Calculated properties

gaseous Te(iPr)2, name: diisopropyltellurium | ωB97M-V//ωB97X-D3(BJ) (remark: not checked against measurements; the ion is at best metastable) | EA_ad (anion is a loosely bound fragment complex): -0.09 eV
gas-phase dissociative ionization e⁻ + Ni(vtms)(CO)2 → Ni(vtms)(CO) + CO⁺ + 2 e⁻, vtms: vinyltrimethylsilane | r²SCAN-D4//ωB97X-D3(BJ) (remark: not checked against measurements) | thermochemical threshold at 0 K: 15.65 eV